{"formula": "Ti3S5Te", "sg": "P31m", "xc": "BEEF-vdW", "volume per atom [A^3/atom]": 22.4}
{"formula": "Ni-Cu compound Ni7Cu2", "sg": "P-62m", "xc": "HSE06", "net spin moment [μB/atom]": 0.64}